Formula  Space group  Functional  Density of electronic states g(E) within roughly 0.4 eV on either side of the Fermi level [states/eV per atom]
orthorhombic V₁₆ON  Cmmm  LDA+U  0.999